How well do first-principles methods describe LuFe4B (P6/mmm)?

Net moment. In the lab it is 0.87 μB (saturation moment per atom, CeCo4B type, 4.2 K). Calculations give 1.273 μB/atom with PBE and 1.398 μB/atom with r2SCAN.

Lattice constant c. Experiment gives 6.966 Å (CeCo4B type, 298 K). Calculations give 7.006 Å with PBE, 6.923 Å with PBEsol and 7.004 Å with r2SCAN.

Lattice constant a. Experiment gives 5.035 Å (CeCo4B type, 298 K), 4.994 Å (CeCo4B type, 298 K) and 5.007 Å (CeCo4B type, 298 K). Calculations give 4.91 Å with PBEsol, 5.016 Å with r2SCAN and 5.005 Å with PBE.